First-principles data

Crystal & Case & Theory & Remark & Energy of the segregated solute minus that of the solute on a substitutional site in bulk Al [eV] \\
\hline
lead solute at the Σ7 CSL symmetric tilt boundary (321)[-111] in fcc aluminum & substituting on the most compressed Al site, one solute atom per 1.19 nm² & r²SCAN & this method missed its lab check & -0.24 \\